Computed values

With GGA-PBEsol, we obtain for the carbon-containing 70° asymmetric GB with boundary planes (10 6̄ 4̄ 1) and (8 6̄ 2̄ 9̄) in hcp ruthenium (lowest configuration found in the search, areal density 3.97 solute atoms/nm²) (remark: not checked against measurements; the solute changed the boundary's structure) a segregation energy from its most stable site in bulk Ru, mean per solute atom (negative if bound) of -1.60 eV.